Computed values

formula & symmetry & theory & result \\
\hline
tetragonal Rh$_3$RuLa$_2$P$_4$ & P$\bar{4}$m2 & r2SCAN & field gradient Vzz (La) -1.59 ×10²¹ V/m²; field gradient's asymmetry (La) 0.43; quadrupole coupling size (La) 7.94 MHz; highest NQR line (La) 1.67 MHz; field gradient Vzz (Ru) -5.39 ×10²¹ V/m²; field gradient's asymmetry (Ru) 0.00 \\
intermetallic Er$_2$NiSn$_6$ & Cmmm, No. 65 & r2SCAN & field gradient Vzz (Ni) -2.31 ×10²¹ V/m²; field gradient's asymmetry (Ni) 0.03; quadrupole coupling size (Ni) 9.04 MHz; highest NQR line (Ni) 4.52 MHz \\
CaLa2PdO6 & P21/c & r2SCAN & field gradient Vzz (Ca) -0.55 ×10²¹ V/m²; field gradient's asymmetry (Ca) 0.54; quadrupole coupling size (Ca) 0.539 MHz; highest NQR line (Ca) 0.112 MHz; field gradient Vzz (La) -12.6 ×10²¹ V/m²; field gradient's asymmetry (La) 0.23 \\
tetragonal Cu$_3$PdTi$_8$ & P4/mmm & r2SCAN & field gradient Vzz (Pd) -2.55 ×10²¹ V/m²; field gradient's asymmetry (Pd) 0.00; quadrupole coupling size (Pd) 40.6 MHz; highest NQR line (Pd) 12.2 MHz \\
SrSbAs & Cmm2 & r²SCAN+rVV10 & field gradient Vzz (Sr) 0.38 ×10²¹ V/m²; field gradient's asymmetry (Sr) 0.41; quadrupole coupling size (Sr) 2.77 MHz; highest NQR line (Sr) 0.455 MHz; field gradient Vzz (As) 25.0 ×10²¹ V/m²; field gradient's asymmetry (As) 0.60 \\
BaCu2P2S6 & P-1 & r2SCAN & field gradient Vzz (Ba) -9.65 ×10²¹ V/m²; field gradient's asymmetry (Ba) 0.64; quadrupole coupling size (Ba) 55.1 MHz; highest NQR line (Ba) 29.4 MHz; field gradient Vzz (Cu) 2.80 ×10²¹ V/m²; field gradient's asymmetry (Cu) 0.59 \\
Na3PbIn3I8 & R-3m & r²SCAN+rVV10 & field gradient Vzz (Na) 0.041 ×10²¹ V/m²; field gradient's asymmetry (Na) 0.74; quadrupole coupling size (Na) 0.103 MHz; highest NQR line (Na) 0.056 MHz; field gradient Vzz (Pb) 0.71 ×10²¹ V/m²; field gradient's asymmetry (Pb) 0.00 \\
rhombohedral Co$_6$Nb$_3$Ta$_4$ & R$\bar{3}$m & r2SCAN & field gradient Vzz (Co) 1.77 ×10²¹ V/m²; field gradient's asymmetry (Co) 0.44; quadrupole coupling size (Co) 18.0 MHz; highest NQR line (Co) 3.78 MHz \\